OsAl [Pm-3m], La on Os's site, rich limits set by the pure elements or spontaneous vacancies, ignoring other compounds
functional: r²SCAN
remark: not checked against measurements
dissolution energy of La from bulk La (Os-rich): 3.14 eV
dissolution energy of La from bulk La (Al-rich): 2.26 eV

reaction SiH2Cl2* → SiH2Cl* + Cl* on Si-terminated PtSi(011) (axes b < a < c) precovered with 5.1 F per nm², 1.58 nm² cell
functional: rev-vdW-DF2
remark: this method missed its lab check on clean surfaces' barriers; it binds differently on the clean surface
ETS(covered) − ETS(clean), both relative to the gas phase: 1.36 eV

Al(C2H5)3 on Al3Sc(111) with mixed Al/Sc termination and a Me-amd precoverage of 2.5 per nm², 2.03 nm² cell, Me-amd: N,N'-dimethylacetamidinate
functional: rev-vdW-DF2
remark: the layer rearranges into a higher form than its reference, and a lower one may exist
net QTAIM charge on the adsorbate: -0.34 e
work function shift upon adsorption: 0.25 eV
harmonic ν_max of the adsorbate: 2997 cm⁻¹

the reaction MoO2(acac)2(g) + 6 SiH4(g) → Mo(s) + 2 CH2CCHCCH(g) + 6 SiO(g) + 15 H2(g), acac: acetylacetonate
functional: RPBE//rev-vdW-DF2
remark: this method missed its lab check, putting depositions too far uphill
reaction energy (electronic): 15.17 eV
reaction free energy ΔG(T = 200 °C, pi = 1 bar for each gas): 3.15 eV
reaction free energy ΔG(T = 300 °C, pi = 1 bar for each gas): 0.97 eV
reaction free energy ΔG(T = 400 °C, pi = 1 bar for each gas): -1.23 eV

aluminum antimonide [No. 216], recoil event initiated on the aluminum sublattice, bonded to 4 Sb, 144-atom cell at 0 K, kicked about 3° off [-1-1-1], 68° from pointing at a bonded neighbour, on a line that passes 2.3 Å from the Sb atom 4.6 Å ahead, one trajectory after a recoil of 24.8 eV
functional: RPBE on r2SCAN geometries
remark: not checked against measurements; may depend on the cell's size, as an interstitial ended nearer an image of its vacancy; run without spin, though a magnetic state lies lower
total formation energy of the relaxed residual defects: 3.85 eV

θ-alumina [No. 12], Ga–Mg defect pair (Ga_Al–Mg_Al), charge 0, spin 1/2, on the Al site with 4 O at a mean 1.77 Å and the Al site with 6 O at a mean 1.93 Å, about C1 symmetry, nucleus: O with 2 Al at 1.82 to 1.97 Å and 1 Mg at 2.13 Å, with the most spin
functional: HSE06
remark: HSE06, which gave the structure, may spread the hole too far
isotropic hyperfine interaction with the oxygen-17 nucleus: -49.8 MHz
anisotropic ¹⁷O hyperfine coupling constant b (A∥ = a + 2b): -121 MHz
oxygen-17 quadrupole coupling constant (QCC): -13.8 MHz
EFG asymmetry parameter η: 0.31
Voronoi spin population of the atom: 0.799 electrons
integrated s spin density inside the atomic PAW sphere: 0.012 electrons

amorphous HfO2 film on amorphous In2O3, O atom (bonded to 1 N at 1.38 Å, 1 Hf at 2.16 Å and 1 In at 2.32 Å; bonded to the added N; 0.9 Å into the amorphous In2O3 from the interface) at an O vacancy with added N (charge +4; spin moment 1 μB; 0.3 Å into the amorphous In2O3 from the interface) in a stack
functional: HSE06 ΔSCF
remark: atoms' shifts narrowly missed their lab check; one small model of the interface; the mean of any spin-split line; includes a wider rearrangement of the stack; atoms move off their sites
O 1s binding energy shift relative to the average inside the defect-free amorphous In2O3: 2.90 eV

the reaction AlClF* → AlCl* + F* on Al-terminated Ni2Al3(10-11)
functional: RPBE//rev-vdW-DF2
remark: this method puts whole depositions too far uphill
reaction energy for separately adsorbed reactants and products: -0.45 eV

vapor-phase oxidative addition (OA) step Pt(CH3)2(CO)2 + SiH2Cl2 → Pt(SiH2Cl)(CH3)2Cl(CO)2
functional: r2SCAN-D4//ωB97X-D3(BJ)
remark: the same calculation in ωB97M-V missed its lab check on activation energies; part of the path wasn't followed, so the barrier may be higher
ΔH‡(298 K) relative to separated reactants on the singlet surface: 145.2 kJ/mol

Σ9 (110)/(-7-78)[1-10] asymmetric tilt grain boundary in bcc Ta
functional: r2SCAN + Landauer transport
remark: this method missed its lab check; may depend on the cell's size; may not be converged
area-specific resistance: 1.15 fΩ m²
electron reflection coefficient R (mean): 66.4 %
Landauer conductance per unit area: 0.5757 ×10¹⁵ S/m²

SiH2N(CH3)2–H bond-breaking step SiH3N(CH3)2* → SiH2N(CH3)2* + H* on Si-terminated Mo3Si(110) with 3.7 PF3 nm⁻² preadsorbed, 1.35 nm² cell
functional: RPBE//rev-vdW-DF2
remark: the layer rearranges into a higher form than its reference, and a lower one may exist; the reactant is unbound in this method, so this means little
Ea from the adsorbed reactant: 0.12 eV

a-Ga-Zn-O (cation ratio Ga:Zn = 2:1), Zn atom (bonded to 4 O at 1.90 to 2.12 Å), defect-free, quenched sample 3
functional: r²SCAN
remark: such values missed their lab check; a learned potential made the glass
nuclear quadrupole coupling constant C_Q of ⁶⁷Zn: 29.9 MHz
EFG asymmetry parameter η: 0.53